We ran DFT-r2SCAN on Sc4Zn3Ga (R-3m) and found that its mass density is 5.00 g/cm3, its energy relative to competing phases is 0 meV/atom, its atomisation energy per atom is 3.40 eV per atom and its electronic DOS g(E$_F$) is 0.75 per eV per atom.
When trigonal SrCrTeO$_6$ (No. 149) is calculated with DFT-r2SCAN, the mass density is 4.93 g/cm3, the energy relative to competing phases is 13 meV/atom and the atomisation energy per atom is 4.79 eV per atom.
When cubic Pd$_3$CdH (No. 221) is calculated with DFT-r2SCAN, the mass density is 10.92 g/cm3, the energy relative to competing phases is -44 meV/atom, the atomisation energy per atom is 3.45 eV per atom and the electronic DOS g(E$_F$) is 0.55 per eV per atom.
When tetragonal PbSc$_4$Te$_3$ (No. 139) is calculated with DFT-r2SCAN, the mass density is 6.20 g/cm3, the energy relative to competing phases is 40 meV/atom, the atomisation energy per atom is 4.35 eV per atom and the electronic DOS g(E$_F$) is 0.53 per eV per atom.